DFT results

r²SCAN gives Nb on Si's site in α-quartz SiO2 [P3221] (net spin 1 μB at charge 0 and 2 μB at charge -1) a generalized coordinate change ΔQ, charge states 0/-1 of 2.90 amu^½ Å and a maximum displacement of any atom between the q = 0 and q = -1 geometries of 0.28 Å.
r²SCAN predicts that a vacancy–phosphorus defect pair (VSi–PC) in 4H-SiC [#186] (on the hexagonal site of C and the quasi-cubic site of Si, net spin 1 μB at charge -2 and 0 μB at charge -3, in a metastable form at charge -3) (remark: the same atoms are lower as another defect) has a generalized coordinate change ΔQ, charge states -2/-3 of 1.02 amu^½ Å and a maximum displacement of any atom between the q = -2 and q = -3 geometries of 0.12 Å.
HISS predicts that interstitial Ta in monoclinic HfO2 [P21/c] (net spin 0 μB at charge +3 and 1 μB at charge +2) (remark: the spin is unsure) has a generalized coordinate change ΔQ, charge states +3/+2 of 2.78 amu^½ Å and a maximum displacement of any atom between the q = +3 and q = +2 geometries of 0.17 Å.
DD-r2SCAN gives a vacancy of N in Si2N2O [Cmc21] (net spin 0 μB at charge +1 and 1 μB at charge 0) (remark: the same atoms are lower as another defect) a generalized coordinate change ΔQ, charge states +1/0 of 3.12 amu^½ Å and a maximum displacement of any atom between the q = +1 and q = 0 geometries of 0.38 Å.
HSE predicts that interstitial H near the interface of Al2O3 on 4H-SiC(0001) (4.8 Å into the 4H-SiC from interface 2, the C face, (000-1), of 4H-SiC against Al2O3, bonded to 1 C + 1 Si at charge +1, bonded to 3 Si at charge -1) (remark: one site in one model; this method missed its lab check; includes rebonding) has an offset ΔQ of the potential energy minima in the configuration coordinate diagram, +1/-1 of 2.5 amu^½ Å.
HSE predicts that lithium substituting for indium (LiIn) in bixbyite In2O3 (on the In site with 6 O neighbours at a mean 2.19 Å, net spin 1 μB at charge +1 and 0 μB at charge 0) (remark: the same atoms are lower as another defect) has a generalized coordinate change ΔQ, charge states +1/0 of 3.09 amu^½ Å and a maximum displacement of any atom between the q = +1 and q = 0 geometries of 0.35 Å.
HSE gives the tin–vacancy pair (VSi–SnSi) in diamond cubic Si [#227] (net spin 1 μB at charge -1 and 0 μB at charge -2) (remark: it has rearranged away from the named sites) a generalized coordinate change ΔQ, charge states -1/-2 of 0.82 amu^½ Å and a maximum displacement of any atom between the q = -1 and q = -2 geometries of 0.05 Å.
DD-r2SCAN predicts that sulfur substituting for oxygen (SO) in sapphire (Al2O3) (net spin 0 μB at charge +2 and 1 μB at charge +1) (remark: one charge is never the lowest (negative U)) has a generalized coordinate change ΔQ, charge states +2/+1 of 4.03 amu^½ Å and a maximum displacement of any atom between the q = +2 and q = +1 geometries of 0.64 Å.
HSE gives a near-interface H interstitial at coherently strained Al0.25Ga0.75N on GaN(0001) (2.7 Å into the GaN from interface 1, the Ga face, (0001), of GaN against Al0.25Ga0.75N, bonded to 1 N at charge +1, bonded to 3 Ga at charge -1) (remark: one site in one model; its depth differs with its charge; this method missed its lab check; includes rebonding) an offset ΔQ of the potential energy minima in the configuration coordinate diagram, +1/-1 of 7.6 amu^½ Å.
HSE gives Hg on Al's site in wurtzite AlN [P63mc] (net spin 1 μB at charge 0 and 0 μB at charge -1) a generalized coordinate change ΔQ, charge states 0/-1 of 2.10 amu^½ Å and a maximum displacement of any atom between the q = 0 and q = -1 geometries of 0.13 Å.
DD-r2SCAN predicts that Tc on Ga's site in beta-Ga2O3 (on the Ga site with 4 O neighbours at a mean 1.84 Å, net spin 1 μB at charge +3 and 2 μB at charge +2, in a metastable form at charge +2) has a generalized coordinate change ΔQ, charge states +3/+2 of 2.15 amu^½ Å and a maximum displacement of any atom between the q = +3 and q = +2 geometries of 0.09 Å.
HSE predicts that silver substituting for zinc (AgZn) in wurtzite ZnO [#186] (net spin 1 μB at charge 0 and 0 μB at charge -1) has a generalized coordinate change ΔQ, charge states 0/-1 of 1.90 amu^½ Å and a maximum displacement of any atom between the q = 0 and q = -1 geometries of 0.17 Å.
HSE predicts that a vacancy–calcium defect pair (VN–CaGa) in wurtzite GaN [#186] (net spin 0 μB at charge +2 and 1 μB at charge +1) has a generalized coordinate change ΔQ, charge states +2/+1 of 3.93 amu^½ Å and a maximum displacement of any atom between the q = +2 and q = +1 geometries of 0.26 Å.
HISS gives nitrogen substituting for oxygen (NO) in InGaZnO4 [#10] (with its cations ordered, on the O site with 3 In + 1 Zn neighbours at a mean 2.12 Å, net spin 1 μB at charge +4 and 2 μB at charge +3, in a metastable form at charge +3) (remark: it has rearranged away from the named sites; one charge is never the lowest (negative U); an unsure charge correction) a generalized coordinate change ΔQ, charge states +4/+3 of 4.20 amu^½ Å and a maximum displacement of any atom between the q = +4 and q = +3 geometries of 0.21 Å.
HSE gives manganese substituting for lanthanum (MnLa) in hexagonal La2O3 (net spin 3 μB at charge +1 and 4 μB at charge 0, in a metastable form at charge +1) (remark: one charge is never the lowest (negative U); may be a broken-symmetry spin state) a generalized coordinate change ΔQ, charge states +1/0 of 3.67 amu^½ Å and a maximum displacement of any atom between the q = +1 and q = 0 geometries of 0.20 Å.
HSE gives near-interfacial V_O in an amorphous Al2O3/InGa3Zn2O8 bilayer, both layers amorphous (4.2 Å into the amorphous Al2O3 from interface 1, at a site bonded to 4 Al) (remark: one site in one model; one charge is only metastable; a lower structure may be missing; this method missed its lab check; includes rebonding) an offset ΔQ of the potential energy minima in the configuration coordinate diagram, +2/0 of 14.5 amu^½ Å.
HSE predicts that bismuth substituting for silicon (BiSi) in β-Si3N4 [#176] (net spin 0 μB at charge +1 and 1 μB at charge 0) (remark: one charge is never the lowest (negative U)) has a generalized coordinate change ΔQ, charge states +1/0 of 1.28 amu^½ Å and a maximum displacement of any atom between the q = +1 and q = 0 geometries of 0.13 Å.
HSE predicts that near-interfacial V_O in an amorphous Al2O3/InGaZn4O7 bilayer, both layers amorphous (5.1 Å into the amorphous Al2O3 from interface 2, at a site bonded to 3 Al) (remark: one site in one model; one charge is only metastable; a lower structure may be missing; this method missed its lab check; includes rebonding) has an offset ΔQ of the potential energy minima in the configuration coordinate diagram, +2/0 of 10.7 amu^½ Å.
DD-r2SCAN predicts that Pd on Si's site in zinc-blende SiGe [F-43m] (an ordered alloy, net spin 1 μB at charge +1 and 0 μB at charge 0) (remark: the same atoms are lower as another defect; the spin is unsure) has a generalized coordinate change ΔQ, charge states +1/0 of 2.29 amu^½ Å and a maximum displacement of any atom between the q = +1 and q = 0 geometries of 0.10 Å.
HISS predicts that a phosphorus vacancy defect (VP) in cubic InP [#216] (net spin 1 μB at charge +2 and 0 μB at charge +1) (remark: one charge is never the lowest (negative U)) has a generalized coordinate change ΔQ, charge states +2/+1 of 10.85 amu^½ Å and a maximum displacement of any atom between the q = +2 and q = +1 geometries of 0.67 Å.
r²SCAN gives cobalt substituting for hafnium (CoHf) in HfZrO4 [#7] (net spin 4 μB at charge +1 and 5 μB at charge 0, in a metastable form at charge +1) (remark: the same atoms are lower as another defect; may be a broken-symmetry spin state; a lower electronic state was found; the spin is unsure) a generalized coordinate change ΔQ, charge states +1/0 of 2.75 amu^½ Å and a maximum displacement of any atom between the q = +1 and q = 0 geometries of 0.24 Å.
HSE predicts that interstitial H atom in the vicinity of the a-SiO2/a-InGaZnO4 interface (4.1 Å into the amorphous SiO2 from interface 2, bonded to 1 O at charge +1, bonded to 1 Si at charge -1) (remark: one site in one model; one charge is only metastable; not converged with the cell's size; this method missed its lab check; includes rebonding) has an offset ΔQ of the potential energy minima in the configuration coordinate diagram, +1/-1 of 17.2 amu^½ Å.